Calculated properties

orthorhombic La2CoO4 (Cmce), P substituting for O (6-fold site), 1 in 16 by HSE06 (remark: doubtful) => net μ_spin per cell 9 μB
Cs2CdS2 (Ibam), neutral V_Cd, 50-atom cell by PBEsol => net μ_spin per cell 1.998 μB, largest local magnetic moment (spin contribution) 0.195 μB
rhombohedral bismuth ferrite (R3c), Na_Fe, 1 in 8 by r2SCAN+rVV10 => net μ_spin per cell 3 μB, largest local magnetic moment (spin contribution) 3.875 μB
Ba5Ta4O15 (P-3m1), Sc_Ta (3-fold site), 1 in 4 by PBEsol => net μ_spin per cell 2 μB, largest local magnetic moment (spin contribution) 0.584 μB
Ruddlesden-Popper strontium orthotitanate (I4/mmm), Na_Sr, 1 in 10 by TASK => net μ_spin per cell 1 μB, largest local magnetic moment (spin contribution) 0.104 μB
MnSe2O5 (C2/c), neutral V_Mn, 32-atom cell by LDA => net μ_spin per cell 13 μB, largest local magnetic moment (spin contribution) 4.729 μB
ordered InP0.5As0.25Sb0.25 (P-4m2), Si_Sb, 1 in 4 by LDA (remark: doubtful) => net μ_spin per cell 0.259 μB, largest local magnetic moment (spin contribution) 0.114 μB
Li2MgI4 (Cmmm), Te substituting for I (5-fold site), 1 in 16 by SCAN => net μ_spin per cell 1 μB, largest local magnetic moment (spin contribution) 0.398 μB